With r²SCAN, we obtain for the (1 0 1) facet of tetragonal MgBe₇Si₈P₁₆ (P4̄) (remark: may be polar) a surface energy σ of 1.43 J/m^2.